Relaxed structures from a DFT study of Pd on Si's site at the Frank partial of interstitial type in Si (Fd-3m)

They can include metastable forms and reference structures, such as a clean host or a free molecule. Learned potentials proposed many of the starting structures, and made any amorphous part.

The defect in the dipole's cell (PdSi623, charge -2), relaxed in r2SCAN:
624
Lattice="20.0514 -20.3168 -0.0005 20.2121 20.3168 -0.0013 0 0 15.3992" pbc="T T T"
Si 25.353 -12.393 0.016
Si 25.372 -10.051 0.049
Si 18.648 -9.761 0.019
Si 14.115 -9.167 0.007
Si 20.897 -9.009 0.035
Si 14.139 -6.773 0.043
Si 25.566 6.794 0.037
Si 18.798 9.021 0.034
Si 25.579 9.185 0.001
Si 21.046 9.774 0.014
Si 14.331 12.399 0.02
Si 27.655 -9.522 0.089
Si 27.66 -7.144 0.101
Si 20.931 -6.657 0.069
Si 29.932 -6.594 0.086
Si 23.209 -5.965 0.087
Si 16.374 -5.898 0.064
Si 23.269 -3.588 0.119
Si 16.393 -3.517 0.112
Si 25.552 -2.869 0.147
Si 11.803 -2.812 0.118
Si 18.674 -2.737 0.117
Si 21.048 2.751 0.115
Si 27.85 2.808 0.062
Si 23.327 3.531 0.106
Si 16.456 3.602 0.13
Si 23.333 5.913 0.058
Si 16.497 5.979 0.091
Si 9.776 6.561 0.124
Si 18.776 6.669 0.07
Si 12.042 7.14 0.109
Si 12.037 9.52 0.089
Si 14.321 10.055 0.052
Si 29.92 -4.224 0.164
Si 18.727 -0.363 0.181
Si 25.474 -0.441 0.173
Si 21.006 0.377 0.176
Si 14.168 2.893 0.159
Si 9.756 4.165 0.171
Si 14.18 0.472 0.273
Si 11.918 -0.295 0.424
Si 27.675 0.324 0.417
Si 8.296 -1.336 1.475
Si 6.008 -1.133 1.603
Si 31.185 1.241 1.612
Si 33.641 -1.127 1.743
Si 5.947 1.128 1.66
Si 33.517 1.13 1.676
Si 3.836 1.957 1.747
Si 22.076 18.353 1.741
Si 19.728 -19.146 1.764
Si 6.384 -4.764 1.843
Si 8.504 -3.632 1.841
Si 35.772 -1.936 1.777
Si 37.789 1.974 1.752
Si 22.124 16.012 1.839
Si 19.928 19.16 1.765
Si 24.112 -16.06 1.873
Si 17.548 -15.999 1.85
Si 19.743 -15.205 1.863
Si 26.439 -13.251 1.94
Si 13.062 -13.23 1.878
Si 19.749 -12.873 1.902
Si 15.247 -12.243 1.896
Si 21.984 -12.142 1.919
Si 15.27 -9.881 1.929
Si 10.809 -9.574 1.896
Si 17.5 -9.02 1.946
Si 10.858 -7.195 1.89
Si 33.316 -4.731 1.902
Si 35.608 -4.244 1.876
Si 31.134 3.584 1.859
Si 6.357 4.741 1.898
Si 33.26 4.752 1.856
Si 28.841 7.213 1.891
Si 22.195 9.034 1.942
Si 28.886 9.591 1.892
Si 24.422 9.896 1.922
Si 17.701 12.156 1.919
Si 24.429 12.252 1.888
Si 19.935 12.887 1.898
Si 26.613 13.228 1.868
Si 13.244 13.259 1.943
Si 19.93 15.218 1.859
Si 28.739 -10.44 2.018
Si 22.015 -9.806 1.956
Si 24.29 -9.174 1.975
Si 30.995 -7.501 2.022
Si 24.332 -6.809 2.002
Si 17.527 -6.656 1.984
Si 26.609 -6.17 2.02
Si 12.981 -6.032 1.971
Si 19.791 -5.878 1.998
Si 26.739 -3.762 2.031
Si 12.973 -3.594 2.033
Si 19.835 -3.512 2.036
Si 29.014 -3.046 2.034
Si 22.127 -2.781 2.047
Si 15.236 -2.736 2.043
Si 24.497 2.746 2.032
Si 19.892 3.529 2.036
Si 26.759 3.609 2.019
Si 19.92 5.893 1.997
Si 26.722 6.043 1.965
Si 13.108 6.205 2.038
Si 22.182 6.671 1.978
Si 15.389 6.826 2.013
Si 8.692 7.498 2.033
Si 15.408 9.19 1.979
Si 17.683 9.82 1.956
Si 10.956 10.441 2.018
Si 22.168 -0.403 2.108
Si 24.45 0.345 2.138
Si 17.582 0.421 2.112
Si 17.603 2.798 2.057
Si 10.791 3.156 2.131
Si 13.072 3.798 2.075
Pd 28.939 -0.625 2.224
Si 15.313 -0.34 2.17
Si 10.876 0.718 2.425
Si 8.823 -0.066 3.337
Si 5.027 -1.923 3.55
Si 30.733 0.017 3.572
Si 7.148 1.598 3.579
Si 34.609 1.925 3.57
Si 20.745 -18.343 3.692
Si 32.481 -1.592 3.701
Si 2.871 -1.155 3.655
Si 36.82 -1.145 3.681
Si 2.833 1.158 3.671
Si 36.772 1.169 3.661
Si 18.909 18.358 3.691
Si 20.823 -16 3.783
Si 23.04 -15.261 3.801
Si 16.446 -15.234 3.778
Si 16.424 -12.91 3.815
Si 23.076 -12.947 3.84
Si 18.637 -12.098 3.829
Si 11.959 -10.228 3.822
Si 9.709 -6.538 3.805
Si 5.179 -4.212 3.759
Si 9.729 -4.148 3.789
Si 32.233 -3.892 3.836
Si 7.441 3.883 3.819
Si 29.975 4.197 3.812
Si 34.488 4.22 3.766
Si 29.993 6.575 3.813
Si 32.123 7.727 3.807
Si 25.58 9.186 3.85
Si 27.742 10.253 3.818
Si 21.048 12.115 3.826
Si 27.785 12.618 3.797
Si 23.26 12.926 3.809
Si 16.61 12.96 3.84
Si 23.222 15.247 3.769
Si 16.635 15.275 3.8
Si 18.851 16.014 3.779
Si 25.355 -12.388 3.865
Si 25.376 -10.045 3.897
Si 18.654 -9.755 3.867
Si 27.66 -9.511 3.938
Si 14.118 -9.162 3.856
Si 20.904 -9.001 3.883
Si 27.665 -7.129 3.941
Si 14.141 -6.77 3.892
Si 20.945 -6.647 3.917
Si 23.228 -5.952 3.928
Si 16.376 -5.896 3.912
Si 29.915 -4.162 3.934
Si 23.333 3.53 3.945
Si 23.334 5.912 3.905
Si 16.497 5.979 3.94
Si 18.776 6.67 3.919
Si 25.567 6.795 3.884
Si 18.798 9.021 3.883
Si 12.036 9.521 3.941
Si 21.046 9.774 3.863
Si 14.32 10.056 3.902
Si 14.331 12.4 3.868
Si 29.929 -6.549 3.964
Si 23.307 -3.57 3.955
Si 16.395 -3.516 3.96
Si 25.613 -2.866 3.951
Si 11.803 -2.812 3.968
Si 18.677 -2.736 3.964
Si 18.731 -0.363 4.027
Si 25.745 -0.444 4.023
Si 21.013 0.377 4.017
Si 21.053 2.751 3.961
Si 14.168 2.893 4.009
Si 27.933 2.876 3.988
Si 16.456 3.603 3.978
Si 9.755 4.165 4.021
Si 9.775 6.562 3.974
Si 12.041 7.141 3.959
Si 14.179 0.472 4.122
Si 28.088 0.396 4.15
Si 11.916 -0.295 4.273
Si 8.293 -1.336 5.325
Si 31.432 1.376 5.401
Si 6.005 -1.133 5.453
Si 5.944 1.128 5.509
Si 33.704 1.146 5.512
Si 19.726 -19.144 5.612
Si 35.852 -1.949 5.622
Si 33.749 -1.117 5.571
Si 3.833 1.958 5.597
Si 37.788 1.978 5.597
Si 22.074 18.355 5.589
Si 19.924 19.161 5.612
Si 24.112 -16.059 5.722
Si 17.548 -15.996 5.697
Si 19.744 -15.203 5.711
Si 13.083 -13.203 5.729
Si 15.264 -12.227 5.746
Si 10.81 -9.571 5.746
Si 10.858 -7.193 5.74
Si 6.384 -4.763 5.693
Si 35.621 -4.25 5.727
Si 8.503 -3.631 5.691
Si 31.196 3.67 5.716
Si 6.357 4.742 5.747
Si 33.309 4.79 5.71
Si 28.838 7.223 5.746
Si 28.885 9.599 5.746
Si 24.429 12.253 5.737
Si 19.935 12.887 5.747
Si 26.613 13.229 5.717
Si 19.93 15.219 5.708
Si 22.124 16.014 5.688
Si 26.44 -13.249 5.789
Si 19.751 -12.871 5.75
Si 21.986 -12.14 5.768
Si 15.278 -9.87 5.778
Si 22.016 -9.803 5.805
Si 24.292 -9.172 5.824
Si 17.507 -9.012 5.795
Si 17.533 -6.65 5.832
Si 12.981 -6.031 5.82
Si 19.798 -5.873 5.844
Si 33.327 -4.738 5.752
Si 19.92 5.893 5.846
Si 26.713 6.069 5.824
Si 22.182 6.671 5.826
Si 22.195 9.034 5.791
Si 15.408 9.19 5.828
Si 17.683 9.821 5.805
Si 24.423 9.896 5.772
Si 17.701 12.157 5.768
Si 13.251 13.254 5.797
Si 28.741 -10.437 5.867
Si 30.999 -7.498 5.87
Si 24.325 -6.806 5.852
Si 26.606 -6.184 5.87
Si 26.659 -3.771 5.894
Si 12.973 -3.594 5.882
Si 19.845 -3.507 5.879
Si 28.935 -3.116 5.925
Si 22.142 -2.777 5.881
Si 15.236 -2.737 5.891
Si 22.208 -0.399 5.921
Si 24.513 0.348 5.926
Si 17.604 2.798 5.904
Si 24.495 2.752 5.875
Si 19.893 3.529 5.881
Si 26.736 3.644 5.88
Si 13.07 3.798 5.924
Si 13.107 6.205 5.888
Si 15.388 6.826 5.862
Si 8.693 7.5 5.883
Si 10.958 10.442 5.872
Si 15.313 -0.341 6.017
Si 17.582 0.42 5.957
Si 10.79 3.156 5.981
Si 28.831 -0.652 6.258
Si 10.872 0.718 6.274
Si 8.819 -0.065 7.188
Si 30.87 0.087 7.246
Si 5.025 -1.922 7.4
Si 7.143 1.598 7.431
Si 20.741 -18.342 7.543
Si 32.543 -1.577 7.485
Si 2.869 -1.155 7.506
Si 36.844 -1.143 7.545
Si 2.83 1.158 7.522
Si 36.813 1.171 7.53
Si 34.664 1.943 7.451
Si 20.822 -15.999 7.632
Si 16.463 -15.226 7.633
Si 5.179 -4.211 7.609
Si 9.728 -4.147 7.639
Si 34.509 4.234 7.627
Si 27.784 12.621 7.649
Si 23.221 15.25 7.618
Si 18.856 16.013 7.632
Si 18.928 18.356 7.551
Si 23.04 -15.261 7.65
Si 16.431 -12.904 7.667
Si 23.076 -12.946 7.69
Si 25.356 -12.387 7.715
Si 18.643 -12.096 7.68
Si 11.957 -10.231 7.673
Si 25.376 -10.043 7.747
Si 18.654 -9.754 7.717
Si 14.118 -9.164 7.706
Si 20.903 -9.004 7.733
Si 14.141 -6.771 7.741
Si 9.709 -6.537 7.655
Si 32.25 -3.869 7.673
Si 7.44 3.883 7.669
Si 29.965 4.175 7.656
Si 29.984 6.563 7.663
Si 25.56 6.807 7.741
Si 32.121 7.721 7.656
Si 18.797 9.022 7.731
Si 25.576 9.196 7.704
Si 21.045 9.775 7.711
Si 27.74 10.258 7.671
Si 21.048 12.116 7.674
Si 14.335 12.397 7.72
Si 23.259 12.929 7.656
Si 16.613 12.958 7.693
Si 16.64 15.272 7.654
Si 27.661 -9.512 7.788
Si 27.66 -7.128 7.796
Si 20.935 -6.652 7.767
Si 29.924 -6.544 7.806
Si 23.215 -5.961 7.781
Si 16.377 -5.897 7.761
Si 29.934 -4.14 7.835
Si 23.267 -3.583 7.814
Si 16.397 -3.516 7.806
Si 25.555 -2.874 7.83
Si 11.802 -2.813 7.817
Si 18.679 -2.736 7.807
Si 21.03 0.376 7.843
Si 21.05 2.751 7.807
Si 27.893 2.839 7.814
Si 23.328 3.529 7.792
Si 16.454 3.602 7.825
Si 23.332 5.913 7.754
Si 16.496 5.978 7.788
Si 9.775 6.562 7.823
Si 18.775 6.67 7.766
Si 12.041 7.139 7.811
Si 12.037 9.521 7.792
Si 14.322 10.053 7.754
Si 18.741 -0.364 7.862
Si 25.546 -0.449 7.938
Si 14.167 2.891 7.855
Si 9.754 4.164 7.871
Si 14.176 0.47 7.967
Si 11.914 -0.296 8.12
Si 27.801 0.317 8.12
Si 8.291 -1.335 9.176
Si 31.387 1.348 9.227
Si 6.002 -1.133 9.304
Si 33.673 1.151 9.349
Si 33.732 -1.111 9.417
Si 5.94 1.128 9.362
Si 22.081 18.354 9.446
Si 19.739 -19.145 9.473
Si 6.383 -4.761 9.544
Si 8.503 -3.631 9.541
Si 35.84 -1.944 9.468
Si 3.827 1.957 9.45
Si 37.805 1.98 9.467
Si 22.127 16.012 9.54
Si 19.934 19.161 9.473
Si 24.11 -16.06 9.573
Si 17.555 -15.994 9.553
Si 19.749 -15.202 9.565
Si 13.077 -13.209 9.579
Si 26.439 -13.249 9.639
Si 19.752 -12.871 9.602
Si 15.261 -12.232 9.596
Si 21.986 -12.141 9.619
Si 15.274 -9.874 9.629
Si 10.81 -9.572 9.597
Si 17.503 -9.017 9.645
Si 10.859 -7.193 9.59
Si 33.325 -4.73 9.602
Si 35.62 -4.246 9.576
Si 31.183 3.65 9.559
Si 6.356 4.742 9.597
Si 33.301 4.781 9.56
Si 28.838 7.218 9.596
Si 22.192 9.036 9.639
Si 28.886 9.597 9.595
Si 24.416 9.907 9.621
Si 17.705 12.154 9.619
Si 24.425 12.261 9.586
Si 19.938 12.886 9.598
Si 26.612 13.231 9.569
Si 13.25 13.26 9.643
Si 19.933 15.218 9.56
Si 28.74 -10.437 9.718
Si 22.013 -9.805 9.656
Si 24.289 -9.176 9.675
Si 30.997 -7.486 9.721
Si 24.315 -6.812 9.705
Si 17.526 -6.655 9.683
Si 26.596 -6.193 9.727
Si 12.982 -6.032 9.669
Si 19.788 -5.879 9.696
Si 12.974 -3.595 9.731
Si 19.825 -3.515 9.732
Si 22.113 -2.784 9.742
Si 15.237 -2.737 9.739
Si 24.47 2.753 9.731
Si 19.886 3.529 9.727
Si 26.729 3.619 9.727
Si 19.916 5.894 9.693
Si 26.714 6.057 9.666
Si 13.11 6.199 9.735
Si 22.177 6.673 9.673
Si 15.389 6.823 9.712
Si 8.693 7.499 9.732
Si 15.411 9.186 9.678
Si 17.685 9.818 9.656
Si 10.955 10.448 9.716
Si 26.632 -3.783 9.756
Si 28.912 -3.142 9.811
Si 22.133 -0.406 9.794
Si 17.579 0.42 9.794
Si 24.397 0.354 9.831
Si 17.599 2.797 9.75
Si 10.791 3.155 9.83
Si 13.072 3.794 9.773
Si 15.312 -0.342 9.859
Si 28.812 -0.702 10.114
Si 10.876 0.717 10.124
Si 8.823 -0.065 11.036
Si 30.844 0.078 11.088
Si 5.026 -1.922 11.255
Si 32.524 -1.584 11.33
Si 7.147 1.598 11.278
Si 34.627 1.933 11.305
Si 20.739 -18.343 11.408
Si 2.869 -1.155 11.364
Si 36.828 -1.144 11.396
Si 2.829 1.157 11.38
Si 36.785 1.17 11.378
Si 18.916 18.357 11.402
Si 20.822 -16 11.487
Si 23.04 -15.262 11.502
Si 16.455 -15.232 11.483
Si 16.425 -12.909 11.518
Si 23.075 -12.948 11.542
Si 18.638 -12.1 11.531
Si 11.955 -10.235 11.523
Si 9.71 -6.537 11.505
Si 5.179 -4.211 11.46
Si 9.729 -4.147 11.488
Si 32.242 -3.876 11.525
Si 7.441 3.882 11.518
Si 29.957 4.161 11.504
Si 34.498 4.227 11.48
Si 29.983 6.553 11.511
Si 32.118 7.717 11.507
Si 25.573 9.197 11.544
Si 27.74 10.256 11.52
Si 21.048 12.114 11.527
Si 27.785 12.62 11.497
Si 23.259 12.928 11.511
Si 16.613 12.958 11.541
Si 23.221 15.249 11.472
Si 16.64 15.273 11.503
Si 18.855 16.014 11.481
Si 25.355 -12.39 11.565
Si 25.373 -10.047 11.599
Si 18.649 -9.759 11.568
Si 27.658 -9.517 11.639
Si 14.116 -9.167 11.557
Si 20.898 -9.008 11.584
Si 14.138 -6.774 11.592
Si 20.928 -6.657 11.619
Si 23.207 -5.967 11.635
Si 16.373 -5.9 11.612
Si 23.308 3.539 11.644
Si 23.324 5.92 11.601
Si 16.497 5.977 11.64
Si 18.776 6.668 11.619
Si 25.553 6.811 11.578
Si 18.798 9.02 11.584
Si 12.04 9.513 11.632
Si 21.046 9.773 11.564
Si 14.322 10.053 11.6
Si 14.335 12.396 11.567
Si 27.655 -7.134 11.651
Si 29.92 -6.552 11.663
Si 29.926 -4.151 11.716
Si 23.252 -3.59 11.667
Si 16.39 -3.519 11.659
Si 25.537 -2.881 11.691
Si 11.805 -2.813 11.667
Si 18.668 -2.739 11.663
Si 18.703 -0.365 11.715
Si 20.968 0.378 11.702
Si 21.033 2.752 11.657
Si 27.879 2.827 11.663
Si 14.169 2.891 11.707
Si 16.457 3.601 11.677
Si 9.755 4.163 11.72
Si 9.776 6.56 11.672
Si 12.043 7.135 11.654
Si 25.512 -0.455 11.787
Si 14.184 0.47 11.818
Si 11.92 -0.296 11.971
Si 27.773 0.298 11.96
Si 8.297 -1.336 13.025
Si 31.337 1.325 13.105
Si 6.009 -1.133 13.154
Si 5.949 1.128 13.211
Si 33.63 1.141 13.205
Si 19.711 -19.145 13.328
Si 35.816 -1.943 13.318
Si 33.7 -1.121 13.278
Si 3.839 1.957 13.299
Si 37.767 1.973 13.327
Si 22.068 18.355 13.298
Si 19.917 19.16 13.327
Si 24.112 -16.06 13.423
Si 17.544 -16 13.405
Si 19.741 -15.207 13.415
Si 13.073 -13.216 13.43
Si 15.255 -12.236 13.446
Si 10.808 -9.575 13.446
Si 10.857 -7.195 13.44
Si 6.385 -4.763 13.393
Si 35.618 -4.248 13.424
Si 8.505 -3.631 13.391
Si 31.171 3.635 13.41
Si 6.357 4.74 13.447
Si 33.289 4.773 13.411
Si 28.836 7.211 13.444
Si 28.886 9.59 13.443
Si 24.429 12.253 13.438
Si 19.935 12.887 13.449
Si 26.613 13.229 13.418
Si 19.93 15.219 13.411
Si 22.123 16.014 13.391
Si 26.439 -13.252 13.489
Si 19.746 -12.875 13.453
Si 21.981 -12.145 13.469
Si 15.272 -9.878 13.479
Si 22.009 -9.81 13.506
Si 24.284 -9.181 13.526
Si 17.5 -9.02 13.496
Si 17.523 -6.657 13.533
Si 12.981 -6.033 13.521
Si 19.785 -5.882 13.548
Si 33.326 -4.738 13.451
Si 19.918 5.893 13.547
Si 26.703 6.066 13.499
Si 22.18 6.671 13.529
Si 22.194 9.034 13.492
Si 15.409 9.188 13.529
Si 17.684 9.819 13.506
Si 24.422 9.896 13.473
Si 17.701 12.156 13.47
Si 13.25 13.253 13.488
Si 28.74 -10.442 13.568
Si 31.004 -7.521 13.56
Si 24.311 -6.818 13.557
Si 26.59 -6.2 13.58
Si 26.625 -3.792 13.61
Si 12.973 -3.595 13.583
Si 19.823 -3.517 13.584
Si 22.109 -2.786 13.598
Si 15.235 -2.737 13.593
Si 22.098 -0.407 13.626
Si 17.601 2.797 13.606
Si 24.457 2.756 13.569
Si 19.89 3.529 13.586
Si 26.708 3.643 13.561
Si 13.072 3.797 13.623
Si 13.108 6.204 13.586
Si 15.389 6.825 13.562
Si 8.692 7.496 13.582
Si 10.96 10.427 13.556
Si 28.899 -3.15 13.685
Si 15.312 -0.341 13.719
Si 17.58 0.42 13.661
Si 24.341 0.358 13.659
Si 10.792 3.156 13.68
Si 28.726 -0.705 13.985
Si 10.879 0.717 13.973
Si 8.826 -0.066 14.887
Si 30.763 0.027 14.96
Si 5.029 -1.923 15.1
Si 7.151 1.598 15.129
Si 20.746 -18.343 15.245
Si 32.475 -1.601 15.185
Si 2.873 -1.156 15.207
Si 2.834 1.157 15.222
Si 36.737 1.167 15.24
Si 34.561 1.912 15.182
Si 20.822 -16.001 15.334
Si 16.442 -15.239 15.334
Si 5.179 -4.212 15.309
Si 9.729 -4.148 15.339
Si 36.798 -1.146 15.254
Si 29.932 4.143 15.347
Si 34.483 4.213 15.332
Si 27.785 12.617 15.347
Si 23.222 15.247 15.32
Si 18.849 16.014 15.332
Si 18.893 18.359 15.256
Si 23.039 -15.263 15.351
Si 16.419 -12.915 15.368
Si 23.073 -12.95 15.391
Si 18.633 -12.103 15.381
Si 11.955 -10.237 15.372
Si 9.709 -6.538 15.354
Si 32.223 -3.9 15.364
Si 7.442 3.883 15.369
Si 29.985 6.539 15.359
Si 32.112 7.714 15.354
Si 27.741 10.253 15.368
Si 21.048 12.115 15.376
Si 23.26 12.926 15.359
Si 16.609 12.961 15.392
Si 16.634 15.276 15.355
